{"formula": "chalcopyrite ZnSnN2", "case": "-1% biaxial strain parallel to (001)", "xc": "r²SCAN", "frequency of the lowest Γ-point optical mode (negative values denote imaginary frequencies) [cm-1]": 139.4}
{"formula": "Ga2Te2Se", "sg": "I4_1md, tetragonal", "xc": "GGA-PBEsol", "atomic volume [A^3/atom]": 34}
{"formula": "Ca2MgTeO6", "sg": "C2/m, monoclinic", "xc": "GGA-PBEsol", "atomic volume [A^3/atom]": 12}
{"formula": "MgSrZn2O4", "sg": "I-42m", "xc": "GGA-PBEsol", "remark": "without LO-TO splitting", "maximum zone-center phonon frequency (no LO-TO splitting) [cm-1]": 541}
{"formula": "AlP", "sg": "P4_2/mnm, tetragonal", "xc": "r²SCAN", "remark": "without LO-TO splitting", "maximum zone-center phonon frequency (no LO-TO splitting) [cm-1]": 467}
{"formula": "Sc2Si4O11", "sg": "P-1, triclinic", "case": "constrained to the Al2Si4O11 lattice", "xc": "r2SCAN+D3(BJ)", "average nearest-neighbor distance [Å]": 1.644, "mean Sc-site bond distance (CN = 5) [Å]": 1.974}
{"formula": "Li2MgZnH6", "sg": "R3, rhombohedral", "case": "at 6 gigapascals", "xc": "r²SCAN", "remark": "without LO-TO splitting", "maximum zone-center phonon frequency (no LO-TO splitting) [cm-1]": 1582}
{"formula": "ZrSnSe3Te", "sg": "P3m1, trigonal", "case": "constrained to the ZrPtSe3Te lattice", "xc": "rVV10", "remark": "without LO-TO splitting", "maximum zone-center phonon frequency (no LO-TO splitting) [cm-1]": 233}
{"formula": "MoO2Br2", "sg": "Cc, monoclinic", "xc": "r2SCAN+rVV10", "frequency of the lowest Γ-point optical mode (negative values denote imaginary frequencies) [cm-1]": 50.16}
{"formula": "CaPtAl3", "sg": "I4mm, tetragonal", "xc": "PET-OMAD-S (machine-learned potential)", "ΔEf [eV atom⁻¹]": -0.7}
{"formula": "MgC2", "sg": "P42/mnm", "case": "-0.5% biaxial strain in the (001) plane", "xc": "PET-OMat-S (machine-learned potential)", "atomic volume [A^3/atom]": 13}
{"formula": "Cu6SnWSe8", "sg": "F-43m, cubic", "xc": "vdW-DF3-opt1", "ΔEf [eV atom⁻¹]": -0.3}
{"formula": "As3PTe6", "sg": "Pm, monoclinic", "xc": "HSE06+D3(BJ)", "remark": "doubtful: the cells may differ in a second way, such as a distortion that only some of them made, so their differences needn't come from the stated change", "calculated bandgap energy [eV]": 0.2}
{"formula": "Sr2TiPbO6", "sg": "Fm-3m, cubic", "xc": "GGA-PBEsol", "atomic volume [A^3/atom]": 13}
{"formula": "Ta2Cu", "sg": "Fmmm", "xc": "PET-OMat-S (machine-learned potential)", "remark": "without LO-TO splitting", "maximum zone-center phonon frequency (no LO-TO splitting) [cm-1]": 196}
{"formula": "CdY2SiO6", "sg": "R-3, rhombohedral", "case": "constrained to the CdLa2SiO6 lattice", "xc": "SevenNet-l3i5 (machine-learned potential)", "remark": "without LO-TO splitting", "maximum zone-center phonon frequency (no LO-TO splitting) [cm-1]": 653}
{"formula": "Li2TlBiBr6", "sg": "R-3, rhombohedral", "xc": "optB88-vdW", "ΔEf [eV atom⁻¹]": -1.4}
{"formula": "K2ThCu2S4", "sg": "C2/m, monoclinic", "case": "at 1.5 gigapascals", "xc": "HISS", "atomic volume [A^3/atom]": 23}
{"formula": "AuInTe2", "sg": "P1, triclinic", "xc": "HSE06+D3(BJ)", "ΔEf [eV atom⁻¹]": -0.2}
{"formula": "Y2CuIn", "sg": "Fm-3m", "xc": "HSE", "atomic volume [A^3/atom]": 24}
{"formula": "ordered Sn0.5Ge1.5Pb3", "sg": "I-4m2, tetragonal", "xc": "r2SCAN+rVV10+SOC", "atomic volume [A^3/atom]": 35}
{"formula": "Sc2SbSe", "sg": "P4/mmm, tetragonal", "xc": "HSE", "ΔEf [eV atom⁻¹]": -1.4}
{"formula": "BaPdZn2Si", "sg": "I4mm", "xc": "HSE", "remark": "without LO-TO splitting", "maximum zone-center phonon frequency (no LO-TO splitting) [cm-1]": 267}
{"formula": "LaAg4In", "sg": "F-43m, cubic", "xc": "GGA-PBEsol", "atomic volume [A^3/atom]": 20}